Calculated properties

Compound; Space group; Theory; Remark; Alloy formation enthalpy from the Fm-3m parent compounds KCl and KBr [meV per atom]
K4BrCl3; Pm-3m; HSE06; doubtful: it includes the strain energy of another functional's geometry; 7.673